Calculated properties

gaseous MoMeF2⁻, quintet, anion of: difluoro(methyl)molybdenum; B2GP-PLYP-D3(BJ)//ωB97X-D3(BJ) (remark: the singlet is spin-contaminated, so the true gap may differ much); E$_{el}$(S = 0) − E$_{el}$(S = 2) 0.59 eV
c-Si, nitrogen–nitrogen defect pair (N$_{Si}$–N$_{i}$), charge 0, C2 symmetry, local vibrational mode: the 4th highest of 4, shared by the defect's N and N; DFT-r2SCAN; fraction of the mode's kinetic energy on one of the two N atoms of the defect 0.41; proportion of the vibrational mode's kinetic energy carried by the other atom of the defect's N pair 0.36; kinetic energy fraction of the mode localized on a Si neighbor at 1.77 Å from the defect N 0.11; kinetic energy fraction of the mode localized on the larger contributor of the 2 Si neighbors at 1.82 Å from the defect N 0.04; kinetic energy fraction of the mode localized on the smaller contributor of the 2 Si neighbors at 1.82 Å from the defect N 0.03; kinetic energy fraction of the mode localized on the larger contributor of the 2 Si neighbors at 1.79 Å from the defect N 0.02
gas-phase dissociation SnCl(NMe2)2 → SnCl(NMe2) + NMe2; B2GP-PLYP-D3(BJ)//ωB97X-D3(BJ) (remark: not checked against measurements); bond strength (BDE, 0 K) 0.66 eV
a-InGaZnO$_4$ (cooling rate 3 K/ps), O atom (bonded to 2 In and 1 Ga; 2.44 Å from the defect) at an O vacancy (charge +2; the missing O was bonded to 1 In, 1 Ga and 2 Zn; nearest metals Ga at 1.9 Å, In at 2.1 Å, Zn at 2.5 Å, Zn at 2.5 Å and In at 3.7 Å); DFT-r2SCAN (remark: not checked against measurements; a learned potential made the glass; without the cell's charged background, about 0.2 eV higher per unit of positive charge; with the core hole its sign may differ); initial-state chemical shift of the O 1s binding energy from its mean in the defect-free film 0.47 eV; change in the atom's initial-state O 1s binding energy on introducing the defect 0.17 eV
cubic Cu in Fm$\bar{3}$m, (111) cleavage through a layer of substitutional Zn on Cu sites, Zn coverage 4.52 atoms nm⁻² or 1 per 4 primitive 1×1 cells, no net cell charge, cleavage through a 2.06 Å interlayer gap, Zn on the relaxed free surface after separation; DFT-r2SCAN; net Bader charge of zinc 0.21 e; minimum Zn-Cu distance 2.531 Å; Zn height above the topmost host atom 0.14 Å
clean cobalt (0001) surface, ordered monolayer of the sulfonic acid C4H10O3S (R-SO3H → RSO3* + ½ H2, R = butyl), molecules packed at 3.17 per nm², 1 to a cell; optB88-vdW on rev-vdW-DF2 geometries (remark: not checked against measurements); energy change per molecule on reaction of the gas with the uncoated surface (negative if energy is released) -1.80 eV
zinc-blende BP in F-43m, Ta on B's site; r2SCAN with HSE06 band edges (remark: a charge may not be stable); zero-phonon energy for electron capture at a centre of charge +1 1.26 eV
freestanding Hf$_{0.5}$Zr$_{0.5}$O$_2$ membrane with (100) faces and 8 cation layers, derived from the polar oIII polymorph (Pca2_1), P$_s$ along c, interleaved Hf and Zr atomic layers, double-sided H$_2$O adsorption, 2 per side per 26 Å² cell; LDA on r2SCAN+rVV10 geometries (remark: the same calculation in r2SCAN+rVV10 missed its lab check); specific surface energy (mean of both faces, relative to the crystal and free H2O at 0 K) -0.5 J m⁻²; ΔE per adsorbed H$_2$O with respect to the clean film (negative when adsorption is favored) -1.835 eV
a free-standing (011) film of 5 cation layers cut from polar orthorhombic (Pmn21) HfO2, indexed on a 3.4 × 5.1 × 3.8 Å cell, in-plane lattice relaxed, with areas as cut, bare, faces named by its polarization as cut; r2SCAN+rVV10 (remark: not checked against measurements; the film left that phase as it relaxed, and what it became depends on the search; the k-mesh can miss a band edge); ionization energy (IE) of the surface toward which the polarization points 6.90 eV; ionization potential (IP) of the negative polar face 6.90 eV; EA (positive polar face) 2.71 eV; χ (P⁻ surface) 2.71 eV; calculated band-gap energy (counting any surface states) 4.2 eV
N dopant at the O site of amorphous In-Zn-O with cation ratio In:Zn = 1:1, on a host O site, original nearest neighbours Zn (1.87 Å), Zn (1.95 Å) and In (2.03 Å); DFT-HSE06 (remark: a learned potential made the glass; not checked against measurements, and a related check on crystals missed; a single hole may be bound too weakly; one site in one model); effective electron correlation energy (U) 0.29 eV
hydroxylated α-cristobalite SiO$_2$(101) with 4.9 single silanols per nm², reaction O-Mo(NMe2)3* + H2O → O-Mo(NMe2)2(OH)* + HNMe2 (co-reactant's ligand exchange; following O-H* + Mo(NMe2)4 → O-Mo(NMe2)3* + HNMe2; the grafted Mo is bonded to one O of the surface), cell cross-section 1.63 nm² parallel to the surface; ωB97M-V//r2SCAN+rVV10 with a CCSD(T) cluster correction (remark: r2SCAN+rVV10 missed its lab check on barriers; a lower path may exist); E$_a$ from the adsorbed state 0.26 eV; relative energy of the transition state (zero = separated reactants) -0.32 eV
Nb2N in P-31m, dissolved Mo, rich limits set by the pure elements or spontaneous vacancies, ignoring other compounds; RPBE on r2SCAN geometries (remark: not checked against measurements; a lower, disordered structure isn't counted; this route is in doubt); Nb-rich equilibrium activation enthalpy of interstitial diffusion, with its most stable site as the zero of energy 6.72 eV; N-rich equilibrium activation enthalpy of interstitial diffusion, with its most stable site as the zero of energy 7.94 eV
electron-impact ion-pair formation from gas-phase CuH$_2$ giving CuH⁺ and H⁻; B2GP-PLYP-D3(BJ)//ωB97X-D3(BJ) (remark: not checked against measurements); reaction threshold energy from thermochemistry at 0 K 10.08 eV
Ru(0001) with a terrace F coverage of 1.0 nm⁻², etch step *RuF3 + *F → RuF4(g) (the Ru is an adatom, and takes F from the terrace), simulation cell with a 1.01 nm² cross-section parallel to the surface; RPBE//r2SCAN+rVV10 (remark: not checked against measurements; a structure isn't fully relaxed; the open-shell product is less sure); ΔE$_{des}$ of the gaseous product 2.42 eV; energy to desorb the gaseous product from its lowest-energy adsorbed form found 2.27 eV
the aqueous cleavage of the Si-O bond of Si(OH)3-OHf(OH)3 (a cluster model of a silicate of Hf) by HF, 3 further explicit waters, etchant at 1 mol/L, associative path; PBE0-D3(BJ)/SMD//B3LYP-D4 (remark: this method missed its lab check; the change with temperature is unreliable; the metal has fewer neighbors than in many solids, so may react far more easily than its film; the metal may hold too few waters; forms with a further bridge, which can be much lower, were left out); common logarithm of the transition-state theory (TST) rate per bond per second in 1 molar etchant at 80 °C 3.4
gaseous Nb(NtBu)F2, name: (tert-butylimido)difluoroniobium; binary-encounter-Bethe (BEB) theory on Hartree-Fock orbitals with an ωB97M-V threshold (remark: not checked against measurements; Hartree-Fock's electronic state may differ from DFT's); electron-impact ionisation rate coefficient for Maxwellian electrons at kT = 2 eV 3.7e-16 m³/s; electron-impact ionisation rate coefficient for Maxwellian electrons at kT = 3 eV 2.8e-15 m³/s; electron-impact ionisation rate coefficient for Maxwellian electrons at kT = 5 eV 1.9e-14 m³/s; electron-impact ionisation rate coefficient for Maxwellian electrons at kT = 10 eV 1.1e-13 m³/s